{"compound": "Ir(EtCp)(cod) adsorbed on Ir(211) precovered with 7.7 CO per nm²", "system": "1.82 nm² cell, cod: 1,5-cyclooctadiene", "method": "rev-vdW-DF2", "q_Bader(ads) [e]": 0.51, "ΔΦ_ads [eV]": -1.44, "highest harmonic vibrational frequency of the adsorbate [cm^-1]": 3190}